DFT results

Calculations on a neutral Zn vacancy (12-fold site) in CaZn2 (P63/mmc) (36-atom cell) with HSE12 yield a mean density of states in a window of roughly ±0.4 eV centred on E$_F$ of 0.345 states/eV per atom.
Calculations on a chlorine substitutional on bromine (ClBr) in Fr$_2$LuAgBr$_6$ (I4/mmm) (1 in 18) with DD-r2SCANH yield a calculated largest gap near E$_F$ of 5.777 eV and a calculated energy gap between occupied and unoccupied states of 5.777 eV.
With BEEF-vdW, we obtain for Ta$_3$SiGe$_4$ (P$\bar{4}$3m) (remark: doubtful: the cell and its end members may not have kept one structure) a mixing energy relative to SiGe and TaGe in the F$\bar{4}$3m structure of 95.46 meV/atom.
Calculations on Mo$_3$Co (Pm$\bar{3}$n) with DFT-PBEsol yield a magnetization M of 0.3 Bohr magnetons per atom.
With DFT-HSE06, we obtain for the (100) surface of NaLiZnO2 (C2/m) (15.8 Å film) a surface energy of 0.5 J/m².
With N12, we obtain for a tin substitutional on antimony (SnSb) (site 5 of 5) in ordered GaAs$_{0.375}$Sb$_{0.625}$ (P1) (1 in 10) a mean density of states in a window of roughly ±0.4 eV centred on E$_F$ of 0.135 states/eV per atom.
With r2SCAN+D3(BJ), we obtain for CdAt$_2$ (R$\bar{3}$m) an average volume per atom of 39 Å³ per atom.
With DFT (LDA), we obtain for neutral antisite molybdenum on the tungsten sublattice (MoW) in WMo$_2$S$_5$Te (P3m1) (63-atom cell, from the pure elements) (remark: doubtful: it includes the strain energy of another functional's geometry) an E$_{form}$ of -0.2 eV.
With HSE03, we obtain for Bi substituting for Te in Hg4S2SeTe (I-42m) (1 in 4) (remark: doubtful: the moment doesn't fit the electron count, so bands are partly filled on this k-mesh) a calculated energy gap between occupied and unoccupied states of 0.000 eV, a total spin magnetic moment of the cell of 0.750 μ_B and a maximum atom-resolved spin moment of 0.220 μ_B.
With DFT-r2SCAN, we obtain for a substitutional molybdenum dopant (MoFe) in ε-Fe (1 in 36) (remark: doubtful: the cells may be in different spin or electronic states, so their differences needn't come from the stated change) a doped-site bond distance d$_{avg}$, averaged over the 12 nearest neighbours of 2.630 Å.
Calculations on a neutral arsenic self-interstitial ($\mathrm{As_{i}}$) in Sr$_2$As (I4/mmm) (30-atom cell) with DFT-HSE06 yield a calculated energy gap between occupied and unoccupied states of 0.000 eV and a maximum atom-resolved spin moment of 0.047 μ_B.
Calculations on an indium substitutional on tin (InSn) in RuSn$_2$ (I4/mcm) (1 in 16) with DFT-r2SCAN yield a lattice constant a of 6.379 Å, a unit cell dimension c of 5.778 Å, a doped-site bond distance d$_{avg}$, averaged over the 15 nearest neighbours of 3.230 Å and a change in cell volume per atom of 0.084 %.
Calculations on CsFeS$_2$O$_8$ (P$\bar{3}$) with r2SCAN-L (remark: not the ground state) yield a calculated largest gap near E$_F$ of 3.171 eV and a calculated energy gap between occupied and unoccupied states of 1.360 eV.
Calculations on a neutral Ti vacancy (site 2 of 2) in Ti6C2NO3 (C2/m) (36-atom cell) with SG4 yield a mean density of states in a window of roughly ±0.4 eV centred on E$_F$ of 0.393 states/eV per atom.
Calculations on a neutral vacant cobalt site (VCo) (site 1 of 2) in Hf$_4$IrCo$_3$ (R$\bar{3}$m) (32-atom cell, from the pure elements) with DFT-PBEsol yield an E$_{form}$ of 1.1 eV.
With DFT (LDA), we obtain for a neutral vacant aluminum site (VAl) in In$_2$GaAlP$_4$ (Pc) (32-atom cell) (remark: doubtful: a label or description may not fit the structure that was computed) a total spin magnetic moment of the cell of 0.000 μ_B and a maximum atom-resolved spin moment of 0.000 μ_B.
Calculations on a bromine substitutional on oxygen (BrO) (next to 1 Ir) in Ba$_2$IrO$_4$ (I4/mmm) (1 in 20) with DFT-HSE06 yield a substitution energy of 1.5 eV.
With DFT-PBEsol, we obtain for In$_2$NAs (Pmc2$_1$) an average volume per atom of 21 Å³ per atom.
Calculations on a lead substitutional on thallium (PbTl) in Li$_2$Tl (Cmcm) (1 in 12) with SOGGA yield a substitution energy of -0.2 eV.
With DFT-r2SCAN, we obtain for V$_4$CrTe$_4$ (I4/m) an electron effective mass m* of 1.00 m_e.
With HISS, we obtain for a lanthanum substitutional on yttrium (LaY) (site 3 of 3) in ordered Mg$_{0.5}$Zn$_{1.5}$Y (P$\bar{3}$m1) (1 in 12) a mean density of states in a window of roughly ±0.4 eV centred on E$_F$ of 0.388 states/eV per atom.
With DFT (LDA), we obtain for ordered ZrSe$_{1.5}$Te$_{0.5}$ (Cc) a mean density of states in a window of roughly ±0.4 eV centred on E$_F$ of 0.170 states/eV per atom.
Calculations on a neutral Al-on-Sb antisite (site 4 of 4) in In7AlSb8 (Amm2) (32-atom cell) with DFT-HSE06 yield a calculated largest gap near E$_F$ of 0.271 eV and a calculated energy gap between occupied and unoccupied states of 0.000 eV.
With DFT-r2SCAN, we obtain for CrPd$_3$Au$_2$ (P2/m) a mean density of states in a window of roughly ±0.4 eV centred on E$_F$ of 0.795 states/eV per atom and a maximum atom-resolved spin moment of 3.598 μ_B.
With DFT-r2SCAN, we obtain for the (10$\bar{1}$1) surface of W$_6$Ag (R$\bar{3}$) (7.8 Å film) a mean density of states in a window of roughly ±0.2 eV centred on E$_F$ of 0.819 states/eV per atom.
With HISS+SOC, we obtain for the (100) surface of NaCa$_3$Bi$_2$H (Immm) (9.2 Å film) an ionisation energy of 2.9 eV.
With PET-OMat-S (machine-learned potential), we obtain for PdNiCu4 (P4/mmm) a G$_{VRH}$ of 49.83 GPa, an aggregate Young's modulus Y (VRH) of 135.3 GPa, an elastic stiffness coefficient c$_{11}$ of 225.9 GPa, an elastic stiffness coefficient c$_{12}$ of 99.75 GPa, an elastic stiffness coefficient c$_{13}$ of 150.8 GPa and an elastic stiffness coefficient c$_{33}$ of 172.1 GPa.
With MS0, we obtain for S substituting for Fe in LiLa2FeO6 (R-3) (1 in 4) (remark: not the ground state; doubtful: it includes the strain energy of another functional's geometry) a substitution energy of 0.5 eV.
Calculations on LaPt3Sb (I4mm) with mBEEF yield a mean density of states in a window of roughly ±0.2 eV centred on E$_F$ of 0.486 states/eV per atom.
With DFT-HSE06, we obtain for the (11$\bar{2}$0) surface of InBiSe$_2$ (R3m) (6.3 Å film) a surface energy of 0.3 J/m².
Calculations on an isolated sheet of MgBrAt (C2/m) (2 layers) with HSE06+D3 yield an electron effective mass m* of 0.23 m_e.
With DFT-r2SCAN, we obtain for the (001) surface of MgRhIn$_2$ (Cmcm) (16.8 Å film) a mean nearest-neighbour (NN) spacing of 2.725 Å, a z$_{max}$ − z$_{min}$ of the slab's atomic positions of 15.71 Å and a minimum atomic pair distance r$_{min}$ of 2.630 Å.